First-principles data

Q: What does RPBE//r2SCAN+rVV10 give for the etch step F2(g) → F (near the surface, with no covalent bond to it) + F (on the site's own Si), with none of the surface's bonds parted, where F isn't free, but shares its unpaired electron with O, 2.1 Å away (the first reaction of F2 near the Si-O back bond of (*O)3SiF) on hydroxylated (101) surface of α-cristobalite SiO₂ with 4.9 single silanol groups nm⁻² (1.63 nm² supercell) (remark: r2SCAN+rVV10 missed its lab check on barriers; a lower path may exist; a spin crossing wasn't calculated; another bond may react more easily; its electronic state is in doubt)?
A: The activation energy of the reverse reaction is 0.38 eV.

Q: What does optB88-vdW//rev-vdW-DF2 give for adsorbed CH₂C(CH₂)CHO on Ru(10-11) (remark: the same calculation in rev-vdW-DF2 missed its lab check)?
A: The ΔEf (vs. CH₄(g), H₂O(g), H₂(g)) is 2.58 eV.

Q: What does rev-vdW-DF2 give for an ordered monolayer of the thiol C6H5F9S (R-SH → RS* + ½ H2, R = 1H,1H,2H,2H-perfluorohexyl) on bare Cu(111) (2.6 molecules per nm², 1 per cell) (remark: this kind of calculation missed its lab check; without the metal adatoms that real thiolates bind)?
A: The ML thickness (top atom of uncoated substrate to top atom of film, leaving out H) is 7.6 angstrom.

Q: What does DFT-r2SCAN give for interstitial H in amorphous InGaZnO4 of low density (5.53 g/cm³) (mean over O sites bonded to 2 Ga + 1 Zn) (remark: a learned potential made the glass; not checked against measurements)?
A: The energy offset from the mean O site, q = +1 is 0.10 eV.

Task: estimate the DFT-HSE06 result for an O atom (bonded to 4 La at 2.35 to 2.65 Å; 5.6 Å into the amorphous La2O3 from the interface) in a stack of amorphous La₂O₃/amorphous SiO₂ heterostructure (remark: one small model of the interface).
Answer: ground-state IAO charge of O -0.71 e

Q: What does PBE0-D3(BJ) give for gaseous Ge(hmds)2 (hmds: bis(trimethylsilyl)amido)?
A: The interatomic distance between the central germanium atom and the nitrogen atom of the ligand is 1.878 angstrom, the intrinsic atomic orbital charge on the central Ge is 0.65 e and the Bader charge of the central Ge atom is 1.13 e.

Q: What does transition-state theory on RPBE//r2SCAN+rVV10 give for the reaction O-H* + AlMe2Cl → O-AlMeCl* + CH4 (first ligand exchange) on hydroxylated α-Al₂O₃(0001) with 15.3 bridging OH/nm² (1.37 nm² supercell) (remark: r2SCAN+rVV10 missed its lab check on barriers)?
A: The log₁₀ of the first-order rate constant for reaction from the adsorbed state, in s⁻¹, at 100 °C is 4.4, the log₁₀ of the first-order rate constant for reaction from the adsorbed state, in s⁻¹, at 200 °C is 6.1, the log₁₀ of the first-order rate constant for reaction from the adsorbed state, in s⁻¹, at 300 °C is 7.3 and the log₁₀ of the first-order rate constant for reaction from the adsorbed state, in s⁻¹, at 400 °C is 8.1.

Q: What does ωB97M-V//r2SCAN+rVV10 give for the reaction Hf* + 4 F* + 2 CH4(g) → HfF2(CH3)2(g) + 2 HF(g) at the added Hf atom (originally bonded to 6 F) on HfF4(100) with one added HfF4 unit (1.52 nm² cell) (remark: r2SCAN+rVV10 missed its lab check on which materials etch)?
A: The overall ΔE per removed atom is 6.72 eV.

Task: estimate the DFT-HSE06 result for the Σ13 (320)[001] symmetric tilt grain boundary in diamond-cubic C (remark: from thin grains and few k-points, so it can be tenths of an eV off).
Answer: calculated Eg 4.79 eV, EHO − E_VBM(bulk) -0.09 eV and lowest unoccupied level measured from the bulk CBM -0.66 eV

Q: What does r2SCAN on HSE06 geometries give for interstitial Zr in diamond cubic Si [Fd-3m] (charge +2, spin 1, about C3v symmetry, nucleus: Si with 4 Si at 2.33 to 2.36 Å, 4.85 Å from the atom with the most spin, mean of 3 alike)?
A: The atomic spin population (Voronoi partitioning) is 0.013 electrons.

Q: What does PBE0-D3(BJ)//ωB97X-D3(BJ) give for the gas-phase dissociative electron attachment e⁻ + AsI2 → AsI⁻ + I (remark: not checked against measurements)?
A: The thermochemical threshold at 0 K is 0.63 eV.

Q: What does ωB97X-D3(BJ) give for gaseous Zn(EtCp)⁻ (singlet, in loosely held pieces, anion of: (ethylcyclopentadienyl)zinc)?
A: The zero-point energy EZP is 3.761 eV.

Task: estimate the r2SCAN+rVV10 result for wurtzite GaN with 25% Er on the cation sublattice (fully relaxed Ga₃₆Er₁₂N₄₈ supercell, one special quasi-random structure) (remark: this method missed its lab check).
Answer: high-frequency dielectric constant perpendicular to the c axis 5.85 and ε∞ parallel to c 5.94

Q: What does ωB97M-V/C-PCM//B3LYP-D4 give for the wet-chemical oxidation of the Si-Ge bond in native-oxide-capped SiGe (Si(OSiH₃)₃-GeH₃ cluster) by aqueous H₂O₂ (multistep oxidation in 1 M etchant with 3 extra explicit solvent waters) (remark: this method missed its lab check; in ωB97M-V/SMD it lies below a neighboring minimum, so is no barrier from that side)?
A: The Gibbs free energy of the first transition state (Si-O bond formation and 4 H transfers) relative to the separated reactants at 25 °C is 99.4 kJ/mol.

Task: estimate the DFT-HSE06 result for O-site C in HfZrO₄ [No. 7] (ordered phase of the alloy, minimum-energy defect configuration at each q) (remark: not checked against measurements).
Answer: hydrostatic strain-induced shift in formation energy for charge state q = +2 at ΔV/V = -1.5%, with EF at the valence band maximum 101 meV, hydrostatic strain-induced shift in formation energy for charge state q = +2 at ΔV/V = +1.5%, with EF at the valence band maximum -121 meV, change in defect formation energy at -2% biaxial strain in the (001) plane for charge state +2, with the Fermi level at the VBM 17 meV, ΔE^f (q = +2, EF = Ev, σ ∥ [100], ε = -1%) -9 meV and ΔE^f (q = +2, EF = Ev, σ ∥ [100], ε = +1%) -4 meV

Task: estimate the DFT-HSE06 result for a Si atom (bonded to 2 O at 1.62 to 1.68 Å and 2 Si at 2.37 to 2.40 Å; 0.4 Å into the Si from the interface) in a stack of HfSiO₄-covered Si(001) (remark: one small model of the interface).
Answer: ground-state IAO charge of Si 1.04 e

Task: estimate the ωB97M-V//ωB97X-D3(BJ) result for gaseous CH2I2 (name: diiodomethane).
Answer: first vertical ionization energy 9.26 eV

Q: What does harmonic transition-state theory on r2SCAN+rVV10//rev-vdW-DF2 give for the reaction Al(CH3CH(CH2)CH3)2* + TiBr4* → Al(CH3CH(CH2)CH3)2Br* + TiBr3* on Al-terminated γ-TiAl(110) (remark: the same calculation in rev-vdW-DF2 missed its lab check on barriers; the energy of spin polarization is rev-vdW-DF2's; the program warned about an electronic state; close to its periodic image, so may depend on the cell's size; a lower minimum lies just before the saddle; the slab's lower magnetic state isn't used)?
A: The lg(kf/s⁻¹) at 200 °C, site-normalised, unit coverages is 9.5, the lg(kf/s⁻¹) at 300 °C, site-normalised, unit coverages is 10.0 and the lg(kf/s⁻¹) at 400 °C, site-normalised, unit coverages is 10.4.

Q: What does scalar-relativistic MP2 give for an isolated pair of neutral Ca and Hf atoms (lowest electronic state found, spin-unrestricted) (remark: unlike r2SCAN's)?
A: The number of spin-up minus spin-down electrons with the atoms 1.8 Å apart is 0.00 and the number of spin-up minus spin-down electrons with the atoms 2 Å apart is 0.00.

Q: What does LAK give for MnP-type ZrTe (r2SCAN-optimized geometry with lattice parameters b < c < a)?
A: The ballistic-limit conductance per cross-sectional area, current crossing the (001) plane is 0.140 ×10¹⁵ S/m², the ballistic-limit conductance per cross-sectional area, current crossing the (100) plane is 0.180 ×10¹⁵ S/m², the ballistic-limit conductance per cross-sectional area, current crossing the (010) plane is 0.197 ×10¹⁵ S/m², the ballistic-limit conductance per cross-sectional area, current crossing the (110) plane is 0.198 ×10¹⁵ S/m², the ballistic-limit conductance per cross-sectional area, current crossing the (101) plane is 0.157 ×10¹⁵ S/m² and the ballistic-limit conductance per cross-sectional area, current crossing the (011) plane is 0.188 ×10¹⁵ S/m².

Task: estimate the ωB97M-V//r2SCAN+rVV10 result for the etch step *Hf + *OH + HBr(g) → *Hf-Br + H2O(g) (HBr turning OH into H2O; once the site has reacted with 1 HBr) on bare amorphous HfO2 (1.19 nm² cell) (remark: not checked against measurements; one patch of a glass that a learned potential made).
Answer: ΔE_ads before reaction (negative if bound) -0.68 eV, reaction energy ΔE = E(separated products) − E(separated reactants) 0.86 eV, energy of the separated products relative to the separated reactants, at the most favourable site found 0.40 eV and reaction energy from the separated reactants to the adsorbed products, before desorption 0.07 eV

Task: estimate the PBEsol + Boltzmann transport with a constant mean free path result for BaAg₂Ge₂ [No. 139] (r2SCAN lattice parameters and atomic positions) (remark: the same calculation in r2SCAN missed its lab check).
Answer: ordinary Hall coefficient R0 at 295 K in a weak field parallel to a (negative for electron-like carriers) 0.545 ×10⁻¹⁰ m³/C, normal Hall coefficient at 295 K in a weak magnetic field parallel to c (negative for n-type conduction) -0.208 ×10⁻¹⁰ m³/C and directionally averaged low-field Hall coefficient R0 at T = 295 K 0.294 ×10⁻¹⁰ m³/C

Q: What does r2SCAN+rVV10 give for a 2-atom Au cluster on W(110) (lowest heaped or upright form)?
A: The shortest Au-Au distance in the cluster is 2.51 angstrom, the d_min to surface W is 2.65 angstrom, the Bader net charge on the supported cluster (positive = electron-deficient) is -0.74 e, the cluster net spin magnetic moment from Hirshfeld analysis is 0.0 Bohr magnetons and the adhesion energy relative to the free cluster frozen in its supported geometry (positive = bound) is 3.86 eV.

Task: estimate the DFT-r2SCAN result for Cl on N's site in wurtzite AlN [P63mc] (in its lowest form at each charge) (remark: not checked against measurements).
Answer: P_min (q = +2, EF at VBM), lowest principal value of the elastic dipole tensor Pij (P > 0 for expansion) 10.5 eV, elastic dipole P_mid (intermediate eigenvalue, positive for outward expansion of the crystal), charge +2, EF = VBM 10.5 eV and P1 in the +2 charge state for EF = Ev (elastic dipole principal values ordered P1 ≥ P2 ≥ P3, positive for dilatation of the crystal) 25.1 eV